DFT results

Calculations on (CH4N2)(C2N2S4) [P1] with r2SCAN+D3 yield a magnetic moment per atom of 0.00 Bohr magnetons per atom.

With r²SCAN, we obtain for CoLi4O4 [Cmcm] a magnetic moment per atom of 0.00 Bohr magnetons per atom.

With GGA-PBE, we obtain for Ce2N3Ti [Immm] a magnetic moment per atom of 0.05 Bohr magnetons per atom.

Calculations on La2Ni2O5 [I4/mmm] with r²SCAN yield a magnetic moment per atom of 0.00 Bohr magnetons per atom.